DD-r²SCANH with spin-orbit coupling run on Tl3NbS4 in I-43m finished: excess of the least direct gap over the band gap by DD-r2SCANH = 0.31 eV
DD-r²SCANH with spin-orbit coupling run on ordered Ba0.5Ca0.5CO3 in R-3c finished: excess of the least direct gap over the band gap by DD-r2SCANH = 0.00 eV
DD-r²SCANH with spin-orbit coupling run on Li2ZnTiO4 in C2221 finished: excess of the least direct gap over the band gap by DD-r2SCANH = 0.06 eV
DD-r²SCANH with spin-orbit coupling run on M-YTaO4 in C2/c finished: excess of the least direct gap over the band gap by DD-r2SCANH = 0.17 eV
DD-r²SCANH with spin-orbit coupling run on Fr2TaOF5 in I4mm finished: excess of the least direct gap over the band gap by DD-r2SCANH = 0.02 eV
DD-r²SCANH with spin-orbit coupling run on ordered AgTe0.5SeS0.5 in Cc finished: excess of the least direct gap over the band gap by DD-r2SCANH = 0.07 eV
DD-r²SCANH with spin-orbit coupling run on NaGe2N3 in Imm2 finished: excess of the least direct gap over the band gap by DD-r2SCANH = 0.23 eV
DD-r²SCANH with spin-orbit coupling run on Cs2KRhF6 in Fm-3m finished: excess of the least direct gap over the band gap by DD-r2SCANH = 0.00 eV